Calculated properties

Compound; Space group; Case; Functional; Remark; Result
BaCu2PBr; I4mm; -; PW91; doubtful: it includes the strain energy of another functional's geometry; E_form -0.79 eV atom⁻¹
SrFePb2S6; I-42m; -; SevenNet-l3i5 (machine-learned potential); -; lowest zone-center optical phonon frequency (negative if imaginary) -188.6 cm^-1
CaCu3Zn2; Cmmm; ε_biax = -3% in the (010) plane, all other strains zero; PBE; -; mean density of states in a window of roughly ±0.2 eV centred on EF 0.436 states/eV per atom
PbSrZr2O6; Amm2; -; PBEsol; -; "mass density 6.641 g/cm^3; average nearest-neighbor distance ⟨dNN⟩ 2.124 Å; length of lattice vector a 8.257 Å; lattice constant b 5.839 Å; lattice parameter c 5.946 Å; average nearest-neighbor distance at the 12-coordinate Pb site 2.976 Å"
ordered Cs0.5Na0.5F; R-3m; (0001)-plane biaxial strain: +1.5%; GW (G0W0@PBE); -; calculated lowest direct band-gap energy E_dir 8.527 eV
Ta3NiSi4; Pm; (001)-plane biaxial strain: -4.5%; SCAN; doubtful: the average over energy may be far from the value at the Fermi level itself, and can even change the other way; mean density of states in a window of roughly ±0.2 eV centred on EF 0.344 states/eV per atom
LaAgSTe; P2_1/c; (010)-plane biaxial strain: +0.8%; LDA; -; calculated lowest direct band-gap energy E_dir 0.526 eV
Mo3B; Cmcm; -; PET-OMat-S (machine-learned potential); -; E_form -0.18 eV atom⁻¹
Ba2OBr2; Ibam; -; PBE0@PBE; -; calculated energy gap 5.14 eV
Mg2HfZrO6; P4/mmm; -; MACE-MPA-0 (machine-learned potential); -; "C44 30.22 GPa; isotropic Poisson ratio (VRH) 0.356; longitudinal wave speed cL in a polycrystal 7.097 km s⁻¹; polycrystalline shear wave velocity 3.352 km s⁻¹; θD from elastic constants 469.3 K"
In3Ga3N4As2; P3m1; (10-10)-plane biaxial strain: -1%; PBE; -; "lattice parameter c 17.98 Å; mass density 6.024 g/cm^3; average nearest-neighbor distance ⟨dNN⟩ 2.184 Å; shortest As–neighbor distance in the first coordination shell 2.358 Å; maximum first-shell As–neighbour separation r_max 2.499 Å; out-of-plane strain ε⊥ for the (10-10) orientation 0.785 %"
MoSn2S6; R-3; -1% uniaxial strain along [0001]; rev-vdW-DF2; -; calculated energy gap 0.00 eV
In3AlGa2As6; P31m; -; PET-OMat-S (machine-learned potential); -; lowest zone-center optical phonon frequency (negative if imaginary) 46.62 cm^-1
ordered Sn0.5Ge0.5O2; Pmn2_1; -; PET-OMat-S (machine-learned potential); -; mean atomic volume 11.2 Å^3/atom
InGaAlP3; Cm; ε_biax = +1.5% in the (100) plane, all other strains zero; PBE; -; calculated lowest direct band-gap energy E_dir 1.298 eV
CaSc2Sn2; P4mm; pressurized to 6 GPa; PET-MAD-S 1.6 (machine-learned potential); -; mean atomic volume 30.2 Å^3/atom